DFT results

Crystal  Space group  Theory  E_f [eV per atom]
ordered In₀.₇₅Ga₀.₂₅N  Cm  MACE-MPA-0 (machine-learned potential)  -0.07